First-principles data

HSE06 with r2SCAN's spin-orbit shift gives a vertical BiOBr/ZrSe2 heterostructure of monolayers a computed band gap of ZrSe2 of 1.08 eV and a computed band gap of BiOBr of 3.08 eV.

r2SCAN+rVV10 gives Ba2HfS4(001) [I4/mmm] covered by ZrSiSe(001) [P4/nmm] (remark: this method failed a lab check: work of separation) an interfacial work of separation of 0.437 J/m^2.

r2SCAN+rVV10 with HSE06 band edges predicts that Cr(110) on TiO2(101) (rutile structure) has a φBn of 0.357 eV.

r2SCAN+rVV10 with HSE06 band edges predicts that Ca(110) [Fm-3m]/Ca3VN3(001) [Cmcm] (remark: this method failed a lab check: a barrier's change between two metals on one substrate) has a φBn of 0.449 eV and a φBp of 1.46 eV.

r2SCAN+rVV10 predicts that Cu(111) on MgO(001) (rock salt structure) has an interlayer distance at the interface of 2.55 Å.

r2SCAN+rVV10 gives CuAl(001) [C2/m] covered by TiO(20-1) [C2/m], fit 2 an interfacial work of separation of 2.57 J/m^2, a shortest interatomic distance across the interface of 2.08 Å and a junction contact potential of -1.55 eV.

r2SCAN+rVV10 gives CuI(0001)B [P6_3mc] covered by MgBe2N2(0001) [P-3m1], fit 2 an interfacial work of separation of 0.465 J/m^2, a shortest interatomic distance across the interface of 1.97 Å and an interfacial dipole shift of -0.927 eV.

r2SCAN+rVV10 with HSE06 band edges gives the BaSrTi2O6(100) [I4mm] [perovskite (110)]/BaTiO3(11-20) [R3m] heterojunction a valence-band edge of BaSrTi2O6 above that of BaTiO3 of 0.0133 eV and a conduction-band edge of BaSrTi2O6 above that of BaTiO3 of -0.348 eV.

r2SCAN+rVV10 predicts that ZnSnP2(110) [I-42d] covered by Zn3P2(100) [P4_2/nmc] has an interfacial work of separation of 1.68 J/m^2, a shortest interatomic distance across the interface of 2.30 Å and an interfacial dipole shift of -0.0220 eV.

r2SCAN+rVV10 predicts that SnO2(110) [P4_2/mnm] covered by RbLuO2(10-11) [R-3m], fit 2 has an interfacial work of separation of 1.57 J/m^2, a shortest interatomic distance across the interface of 2.05 Å and an interfacial dipole shift of -4.83 eV.

HSE06 + SOC predicts that the junction between Ge0.21875Si0.78125 and Sn0.09375Si0.90625, coherently strained to (001)-oriented Si has a conduction-band edge of Sn0.09375Si0.90625 above that of Ge0.21875Si0.78125 of -0.0953 eV, a valence-band edge of Ge0.21875Si0.78125 above that of Sn0.09375Si0.90625 of -0.168 eV, a computed band gap of Ge0.21875Si0.78125 of 0.956 eV and a computed band gap of Sn0.09375Si0.90625 of 0.693 eV.

r2SCAN+rVV10 predicts that Ba2HfS4(001) [I4/mmm] covered by LaPd3(111) [Pm-3m] (remark: this method failed a lab check: work of separation) has an interfacial work of separation of 1.08 J/m^2.

r2SCAN+rVV10 with HSE06 band edges gives the KAuO2(011) [Pmmm]/CuInSe2(101) [I-42d] heterojunction a valence-band edge of KAuO2 above that of CuInSe2 of -1.23 eV and a conduction-band edge of KAuO2 above that of CuInSe2 of 0.927 eV.

r2SCAN+rVV10 gives P63/m Si3N4(10-10) on Cmcm SnSe(010) an interfacial work of separation of 1.25 J/m^2, a shortest interatomic distance across the interface of 2.23 Å and an interfacial dipole shift of 2.43 eV.

r²SCAN predicts that FeTi on top of amorphous ZrO2 (remark: a learned potential made the glass) has a work function Φ of the detached electrode of 3.54 eV and a rigid work of separation of 3.74 J/m^2.

r²SCAN predicts that Ga2Sr3O6 (space group R3) has an average volume per atom of 16.3 Å^3/atom.

r2SCAN+rVV10 with HSE06 band edges predicts that Fm-3m Ag(100) on Pm-3m SrZrO3(100) (remark: this method failed a lab check: a barrier's change between two metals on one substrate) has a φBn of 2.04 eV and a φBp of 2.81 eV.

r2SCAN+rVV10 gives Fm-3m Pb(100) on Ibam SiS2(010) (remark: this method failed a lab check: work of separation) an interfacial work of separation of 0.211 J/m^2.

r2SCAN+rVV10 gives Ca2Ta2O7(110) [Fd-3m] covered by YB12(110) [Fm-3m] a shortest interatomic distance across the interface of 1.48 Å and an interfacial dipole shift of -0.185 eV.

r2SCAN+rVV10 with HSE06 band edges predicts that Rh(100) [Fm-3m]/Ta3N5(110) [Cmcm] (remark: this method failed a lab check: a barrier's change between two metals on one substrate) has a φBn of 0.725 eV and a φBp of 1.51 eV.

r2SCAN+rVV10 predicts that NbO2(101) [I4_1/a] covered by TiAl3(101) [I4/mmm] (remark: this method failed a lab check: work of separation) has an interfacial work of separation of 2.38 J/m^2.

r2SCAN+rVV10 with HSE06 band edges predicts that the MgO2H2(0001) [P-3m1]/Ge(100) [Fd-3m] heterojunction, fit 3 has a valence-band edge of MgO2H2 above that of Ge of -1.67 eV and a conduction-band edge of MgO2H2 above that of Ge of 4.21 eV.

r2SCAN+rVV10 predicts that Cu(111) [Fm-3m] covered by AuZn(111) [Pm-3m] has an interfacial work of separation of 2.68 J/m^2, a shortest interatomic distance across the interface of 2.43 Å and a junction contact potential of -0.504 eV.

r2SCAN+rVV10 predicts that Cu3Au(111) [Pm-3m] covered by Ti2AlN(0001) [P6_3/mmc] has an interfacial work of separation of 4.18 J/m^2, a shortest interatomic distance across the interface of 2.51 Å and a junction contact potential of -0.0914 eV.